Computed values

[r2SCAN] Cs2O2S2W (space group C2/c, No. 15) (remark: doubtful): hole mass (harmonic mean over directions) = 2.600 m_e
[LDA] GaIn4As5 (space group Imm2) (remark: doubtful: it includes the strain energy of another functional's geometry): formation energy = -0.21 eV/atom